Simulation summary

formula	symmetry	system	method	calculated energy band gap [eV]
Pt2MgCa2	-	(100)-oriented film, thickness ~9 Å, Cd replacing the outermost Ca atoms	HISS	0.00
CsRbCd2OSe2	P-1	-	r²SCAN	1.91